Relaxed structures from a DFT study of the reaction AsH2C(CH3)3(g) → AsHC(CH3)3* + H* (dissociative adsorption; AsHC(CH3)3 goes to the Ge rest atom and H to the Ge adatom) at an adatom and the nearest rest atom (bare Ge and bare Ge) on clean Ge(111)-2×2 with adatoms

They can include metastable forms and reference structures, such as a clean host or a free molecule. Learned potentials proposed many of the starting structures, and made any amorphous part.

A slab (AsC4Ge99H23), relaxed in r2SCAN+rVV10 with the first 36 atoms held:
127
Lattice="13.8573 0 0 6.9286 12.0007 0 0 0 32.5" pbc="T T F"
H 0 0 6
H 6.929 0 6
H 3.464 2 6
H 10.393 2 6
H 6.929 4 6
H 13.857 4 6
H 3.464 6 6
H 10.393 6 6
H 6.929 8.001 6
H 13.857 8.001 6
H 10.393 10.001 6
H 17.322 10.001 6
Ge 0 0 7.54
Ge 6.929 0 7.54
Ge 3.464 2 7.54
Ge 10.393 2 7.54
Ge 6.929 4 7.54
Ge 13.857 4 7.54
Ge 3.464 6 7.54
Ge 10.393 6 7.54
Ge 6.929 8.001 7.54
Ge 13.857 8.001 7.54
Ge 10.393 10.001 7.54
Ge 17.322 10.001 7.54
Ge 2.309 0 8.357
Ge 9.238 0 8.357
Ge 5.774 2 8.357
Ge 12.703 2 8.357
Ge 2.309 4 8.357
Ge 9.238 4 8.357
Ge 5.774 6 8.357
Ge 12.703 6 8.357
Ge 9.238 8.001 8.357
Ge 16.167 8.001 8.357
Ge 5.774 10.001 8.357
Ge 12.703 10.001 8.357
Ge 2.303 0.004 10.806
Ge 5.774 1.999 10.759
Ge 12.707 2.001 10.808
Ge 2.305 3.993 10.809
Ge 9.238 4.008 10.806
Ge 5.782 6.001 10.809
Ge 12.702 6 10.762
Ge 9.236 7.997 10.808
Ge 16.169 7.998 10.803
Ge 5.775 10.001 10.762
Ge 12.709 9.997 10.808
Ge 16.167 11.994 10.808
Ge 4.629 0.02 11.589
Ge 8.062 2.002 11.589
Ge 4.632 3.978 11.597
Ge 11.56 4.02 11.603
Ge 14.988 5.998 11.6
Ge 4.634 8.02 11.6
Ge 11.559 7.978 11.603
Ge 8.06 10 11.603
Ge 15.018 9.99 11.645
Ge 18.491 11.98 11.603
Ge 1.153 1.998 11.66
Ge 8.087 6.001 11.66
Ge 4.647 0.047 14.037
Ge 8.026 1.999 14.036
Ge 4.652 3.942 14.05
Ge 14.995 1.994 14.132
Ge 11.591 4.065 14.055
Ge 8.098 6.012 14.133
Ge 14.933 5.993 14.051
Ge 11.586 7.927 14.056
Ge 4.665 8.065 14.051
Ge 8.005 9.995 14.054
Ge 15.033 9.963 14.109
Ge 18.522 11.93 14.055
Ge 10.408 1.995 14.517
Ge 17.318 6.007 14.51
Ge 10.388 9.984 14.52
Ge 13.877 11.965 14.898
Ge 3.446 1.994 14.957
Ge 6.942 4.013 14.958
Ge 13.863 3.988 15.006
Ge 10.39 5.993 15.012
Ge 6.936 7.989 15.006
Ge 13.861 7.999 14.999
Ge 17.322 9.996 14.998
Ge 6.937 11.999 15.011
Ge 10.411 2.005 16.914
Ge 17.319 6.008 16.904
Ge 10.388 9.991 16.916
Ge 13.906 11.915 17.373
Ge 3.392 1.992 17.459
Ge 6.972 4.06 17.46
Ge 13.77 4.121 17.507
Ge 10.559 6.014 17.516
Ge 13.79 7.849 17.501
Ge 6.872 8.138 17.506
Ge 17.489 9.984 17.5
Ge 20.696 11.863 17.514
Ge 5.788 1.977 17.941
Ge 9.365 0.092 18.1
Ge 12.594 1.99 18.09
Ge 9.369 3.898 18.136
Ge 16.2 4.158 18.117
Ge 5.624 6.054 18.116
Ge 16.221 7.909 18.068
Ge 9.304 8.094 18.093
Ge 12.561 9.937 18.108
Ge 9.266 11.837 18.139
Ge 12.714 5.992 18.738
Ge 5.778 9.988 18.738
Ge 10.434 1.981 19.637
Ge 17.289 6.062 19.62
Ge 10.387 9.956 19.647
As 6.033 1.525 20.372
H 5.47 0.155 20.654
H 7.492 1.285 20.665
H 3.594 3.21 20.859
H 5.84 4.483 20.86
C 3.898 2.729 21.792
C 6.096 3.976 21.793
H 3.414 1.751 21.851
C 5.413 2.619 21.909
H 7.184 3.89 21.853
H 3.52 3.342 22.616
H 5.764 4.615 22.617
C 5.824 1.894 23.185
H 5.362 0.908 23.261
H 6.907 1.781 23.261
H 5.489 2.485 24.044

A slab (AsC4Ge99H23, net moment 2 μB), relaxed in r2SCAN+rVV10 with the first 36 atoms held:
127
Lattice="13.8573 0 0 6.9286 12.0007 0 0 0 32.5" pbc="T T F"
H 0 0 6
H 6.929 0 6
H 3.464 2 6
H 10.393 2 6
H 6.929 4 6
H 13.857 4 6
H 3.464 6 6
H 10.393 6 6
H 6.929 8.001 6
H 13.857 8.001 6
H 10.393 10.001 6
H 17.322 10.001 6
Ge 0 0 7.54
Ge 6.929 0 7.54
Ge 3.464 2 7.54
Ge 10.393 2 7.54
Ge 6.929 4 7.54
Ge 13.857 4 7.54
Ge 3.464 6 7.54
Ge 10.393 6 7.54
Ge 6.929 8.001 7.54
Ge 13.857 8.001 7.54
Ge 10.393 10.001 7.54
Ge 17.322 10.001 7.54
Ge 2.309 0 8.357
Ge 9.238 0 8.357
Ge 5.774 2 8.357
Ge 12.703 2 8.357
Ge 2.309 4 8.357
Ge 9.238 4 8.357
Ge 5.774 6 8.357
Ge 12.703 6 8.357
Ge 9.238 8.001 8.357
Ge 16.167 8.001 8.357
Ge 5.774 10.001 8.357
Ge 12.703 10.001 8.357
Ge 2.301 0.004 10.807
Ge 5.774 1.999 10.758
Ge 12.704 2.002 10.808
Ge 9.239 4.01 10.807
Ge 16.16 3.993 10.81
Ge 5.784 6.002 10.81
Ge 12.7 6.002 10.76
Ge 9.236 8 10.808
Ge 16.167 8.001 10.805
Ge 12.707 9.998 10.808
Ge 19.632 10.004 10.76
Ge 16.167 11.996 10.808
Ge 4.628 0.022 11.59
Ge 8.06 2.004 11.59
Ge 4.631 3.979 11.594
Ge 11.563 4.024 11.605
Ge 14.987 5.998 11.598
Ge 4.634 8.021 11.598
Ge 11.559 7.978 11.604
Ge 8.056 10 11.605
Ge 15.016 9.994 11.646
Ge 18.49 11.979 11.604
Ge 15.007 1.998 11.662
Ge 8.088 6.004 11.661
Ge 4.645 0.049 14.037
Ge 8.028 2.002 14.036
Ge 14.985 1.997 14.135
Ge 4.654 3.94 14.051
Ge 11.581 4.073 14.055
Ge 8.1 6.022 14.135
Ge 14.919 5.999 14.054
Ge 11.577 7.935 14.053
Ge 4.667 8.081 14.054
Ge 8.004 10.008 14.055
Ge 15.029 9.972 14.112
Ge 18.519 11.943 14.053
Ge 10.404 2.004 14.53
Ge 17.314 6.013 14.476
Ge 10.385 9.993 14.533
Ge 13.874 11.972 14.908
Ge 13.857 0.003 15.024
Ge 3.44 1.995 14.955
Ge 6.946 4.019 14.954
Ge 13.855 3.992 15.011
Ge 10.391 6.002 15.024
Ge 6.937 7.999 15.011
Ge 13.852 8.007 14.999
Ge 17.318 10.009 14.999
Ge 10.4 2.022 16.919
Ge 17.303 6.033 16.876
Ge 10.371 10.006 16.921
Ge 13.903 11.923 17.387
Ge 3.388 1.981 17.459
Ge 6.984 4.058 17.458
Ge 13.731 4.13 17.517
Ge 10.54 6.029 17.528
Ge 13.753 7.871 17.503
Ge 6.88 8.175 17.517
Ge 17.486 10.026 17.503
Ge 20.688 11.888 17.528
Ge 5.782 1.988 17.943
Ge 16.198 7.947 18.018
Ge 9.358 0.128 18.124
Ge 12.56 2 18.128
Ge 16.177 4.156 18.061
Ge 5.635 6.069 18.061
Ge 9.31 8.124 18.128
Ge 12.533 9.962 18.126
Ge 9.376 3.898 18.164
Ge 9.258 11.831 18.166
Ge 12.698 6.01 18.751
Ge 19.626 10.01 18.751
Ge 17.285 6.064 19.499
Ge 10.419 1.994 19.71
Ge 10.386 9.975 19.71
As 6.038 1.545 20.374
H 5.487 0.171 20.664
H 7.502 1.32 20.66
H 3.595 3.228 20.874
H 5.826 4.507 20.868
C 3.903 2.74 21.802
H 7.184 3.915 21.84
C 6.096 3.996 21.795
H 3.423 1.76 21.853
C 5.419 2.636 21.912
H 3.525 3.343 22.633
H 5.772 4.629 22.627
C 5.839 1.911 23.186
H 5.384 0.922 23.26
H 6.923 1.805 23.256
H 5.504 2.498 24.048

A slab (AsC4Ge99H23), relaxed in r2SCAN+rVV10 with the first 36 atoms held:
127
Lattice="13.8573 0 0 6.9286 12.0007 0 0 0 32.5" pbc="T T F"
H 0 0 6
H 6.929 0 6
H 3.464 2 6
H 10.393 2 6
H 6.929 4 6
H 13.857 4 6
H 3.464 6 6
H 10.393 6 6
H 6.929 8.001 6
H 13.857 8.001 6
H 10.393 10.001 6
H 17.322 10.001 6
Ge 0 0 7.54
Ge 6.929 0 7.54
Ge 3.464 2 7.54
Ge 10.393 2 7.54
Ge 6.929 4 7.54
Ge 13.857 4 7.54
Ge 3.464 6 7.54
Ge 10.393 6 7.54
Ge 6.929 8.001 7.54
Ge 13.857 8.001 7.54
Ge 10.393 10.001 7.54
Ge 17.322 10.001 7.54
Ge 2.309 0 8.357
Ge 9.238 0 8.357
Ge 5.774 2 8.357
Ge 12.703 2 8.357
Ge 2.309 4 8.357
Ge 9.238 4 8.357
Ge 5.774 6 8.357
Ge 12.703 6 8.357
Ge 9.238 8.001 8.357
Ge 16.167 8.001 8.357
Ge 5.774 10.001 8.357
Ge 12.703 10.001 8.357
Ge 2.304 0 10.806
Ge 5.772 1.997 10.757
Ge 12.707 2.004 10.809
Ge 9.236 4.012 10.809
Ge 16.161 3.993 10.81
Ge 5.785 6.001 10.811
Ge 12.7 6.005 10.759
Ge 9.238 8.001 10.808
Ge 16.169 8.001 10.806
Ge 5.779 10.002 10.759
Ge 12.704 9.997 10.807
Ge 16.166 11.993 10.809
Ge 4.631 0.024 11.591
Ge 8.062 2.002 11.59
Ge 4.632 3.978 11.594
Ge 11.559 4.024 11.603
Ge 14.988 5.999 11.597
Ge 4.636 8.021 11.601
Ge 11.562 7.973 11.607
Ge 8.053 9.998 11.607
Ge 15.013 9.992 11.647
Ge 18.492 11.981 11.6
Ge 1.154 1.994 11.659
Ge 8.089 6.007 11.666
Ge 4.631 0.028 14.025
Ge 8.007 1.993 14.045
Ge 11.572 7.952 14.046
Ge 8.028 10 14.045
Ge 14.992 1.991 14.13
Ge 4.648 3.928 14.053
Ge 11.582 4.091 14.062
Ge 8.101 6.027 14.142
Ge 14.917 6.011 14.053
Ge 4.684 8.077 14.059
Ge 15.023 9.967 14.113
Ge 18.537 11.928 14.057
Ge 10.403 1.999 14.472
Ge 17.316 6.01 14.465
Ge 10.385 9.989 14.587
Ge 13.857 11.96 14.915
Ge 3.442 1.979 14.96
Ge 6.941 4.021 14.954
Ge 13.863 3.992 14.993
Ge 10.391 6.018 15.035
Ge 6.949 8.006 15.033
Ge 13.844 8.009 15.013
Ge 17.317 10.002 14.989
Ge 6.947 11.993 15.024
Ge 10.425 2.038 16.874
Ge 17.327 6.049 16.866
Ge 10.392 10.015 16.939
Ge 13.849 11.885 17.397
Ge 3.374 1.941 17.463
Ge 6.958 4.052 17.462
Ge 13.762 4.163 17.499
Ge 10.546 6.111 17.545
Ge 13.735 7.912 17.517
Ge 6.947 8.186 17.543
Ge 17.512 10.007 17.495
Ge 6.911 11.854 17.531
Ge 5.769 1.974 17.95
Ge 9.335 0.107 18.019
Ge 12.633 1.99 18.016
Ge 16.209 4.149 18.027
Ge 16.189 7.947 18.004
Ge 9.377 3.95 18.077
Ge 5.653 6.096 18.061
Ge 12.478 9.954 18.247
Ge 9.359 8.205 18.266
Ge 9.314 11.782 18.274
Ge 12.712 6.019 18.749
Ge 5.786 10.012 18.752
Ge 10.433 1.992 19.484
Ge 17.286 6.06 19.472
Ge 10.403 9.993 20
As 5.921 1.478 20.382
H 5.289 0.129 20.633
H 7.357 1.176 20.723
H 3.489 3.181 20.848
H 5.727 4.446 20.888
H 3.292 1.709 21.817
C 3.778 2.687 21.778
C 5.978 3.929 21.817
C 5.291 2.572 21.914
H 7.066 3.84 21.879
H 3.39 3.289 22.606
H 5.647 4.559 22.648
H 5.221 0.848 23.247
C 5.681 1.837 23.191
H 6.763 1.726 23.284
H 5.33 2.417 24.05

A slab (AsC4Ge99H23), relaxed in r2SCAN+rVV10 with the first 36 atoms held:
127
Lattice="13.8573 0 0 6.9286 12.0007 0 0 0 32.5" pbc="T T F"
H 0 0 6
H 6.929 0 6
H 3.464 2 6
H 10.393 2 6
H 6.929 4 6
H 13.857 4 6
H 3.464 6 6
H 10.393 6 6
H 6.929 8.001 6
H 13.857 8.001 6
H 10.393 10.001 6
H 17.322 10.001 6
Ge 0 0 7.54
Ge 6.929 0 7.54
Ge 3.464 2 7.54
Ge 10.393 2 7.54
Ge 6.929 4 7.54
Ge 13.857 4 7.54
Ge 3.464 6 7.54
Ge 10.393 6 7.54
Ge 6.929 8.001 7.54
Ge 13.857 8.001 7.54
Ge 10.393 10.001 7.54
Ge 17.322 10.001 7.54
Ge 2.309 0 8.357
Ge 9.238 0 8.357
Ge 5.774 2 8.357
Ge 12.703 2 8.357
Ge 2.309 4 8.357
Ge 9.238 4 8.357
Ge 5.774 6 8.357
Ge 12.703 6 8.357
Ge 9.238 8.001 8.357
Ge 16.167 8.001 8.357
Ge 5.774 10.001 8.357
Ge 12.703 10.001 8.357
Ge 2.306 0 10.806
Ge 5.773 1.997 10.758
Ge 12.702 2.003 10.806
Ge 9.234 4.011 10.81
Ge 16.16 3.996 10.809
Ge 5.785 6.004 10.809
Ge 12.702 6.005 10.759
Ge 9.239 8 10.808
Ge 16.167 8.007 10.809
Ge 5.779 10 10.759
Ge 12.706 9.996 10.806
Ge 16.164 11.992 10.81
Ge 4.635 0.02 11.591
Ge 8.06 2 11.596
Ge 15.005 1.995 11.646
Ge 4.633 3.981 11.59
Ge 11.559 4.026 11.6
Ge 14.989 6.003 11.6
Ge 4.634 8.021 11.604
Ge 11.562 7.974 11.606
Ge 8.055 9.997 11.606
Ge 18.489 11.978 11.598
Ge 8.088 6.007 11.666
Ge 15.01 9.996 11.66
Ge 4.64 0.025 14.027
Ge 4.652 3.931 14.044
Ge 11.578 7.949 14.046
Ge 8.029 9.997 14.046
Ge 8.009 1.989 14.054
Ge 14.978 1.993 14.111
Ge 11.582 4.092 14.057
Ge 8.098 6.028 14.142
Ge 14.921 6.016 14.057
Ge 4.68 8.075 14.063
Ge 15.015 9.979 14.132
Ge 18.533 11.922 14.053
Ge 10.409 1.998 14.467
Ge 17.319 6.005 14.478
Ge 10.389 9.986 14.584
Ge 3.431 1.979 14.912
Ge 6.943 4.02 14.955
Ge 13.863 3.996 14.986
Ge 10.391 6.019 15.031
Ge 6.946 8.006 15.035
Ge 13.845 8.011 15.025
Ge 17.313 9.999 14.997
Ge 6.944 11.992 15.011
Ge 13.854 11.97 14.963
Ge 10.417 2.033 16.867
Ge 17.328 6.059 16.882
Ge 10.401 10.013 16.937
Ge 3.369 1.943 17.393
Ge 6.95 4.055 17.463
Ge 13.766 4.164 17.491
Ge 10.546 6.11 17.541
Ge 13.735 7.913 17.533
Ge 6.944 8.185 17.546
Ge 17.511 10.005 17.503
Ge 6.907 11.855 17.516
Ge 13.849 11.892 17.466
Ge 9.347 0.111 18.035
Ge 5.753 1.981 17.954
Ge 12.639 1.992 18.001
Ge 16.212 4.138 18.021
Ge 16.192 7.941 18.028
Ge 9.378 3.947 18.062
Ge 5.656 6.094 18.084
Ge 9.309 11.792 18.241
Ge 9.356 8.205 18.26
Ge 12.473 9.955 18.272
Ge 12.71 6.011 18.75
Ge 5.79 10.017 18.75
Ge 10.464 2.004 19.476
Ge 17.294 6.027 19.494
Ge 10.379 10.009 19.991
As 5.24 1.857 20.385
H 4.505 0.567 20.67
H 4.163 2.863 20.694
H 7.813 3.379 20.821
H 8 0.815 20.899
C 7.234 3.35 21.747
C 7.441 0.834 21.838
H 6.551 4.202 21.754
C 6.497 2.027 21.913
H 13.836 11.887 21.941
H 7.934 3.476 22.579
H 8.169 0.901 22.653
C 5.67 2.001 23.193
H 4.973 2.84 23.246
H 5.107 1.072 23.295
H 6.348 2.076 24.049
